Simulation summary

- TaTiSi2 (R-3m), neutral missing Si atom (VSi), cell size N_atoms = 28: DFT-PBE mean outward displacement of first-shell atoms from the defect site 0.033 Å, maximum displacement of a host atom from its unrelaxed position 0.045 Å